Computed values

With r2SCAN, we obtain for the (110) surface of OsAl in Pm-3m (10.6 Å film) a computed band gap of 0.00 eV. In the lab, bulk OsAl (Pm-3m) shows a band gap of 0 eV (a metal, no gap).
Calculations on the Ta₂MoMn (110) surface in #123 (4.4 Å thick layer) with PBEsol+SOC yield a work function of 4.60 eV.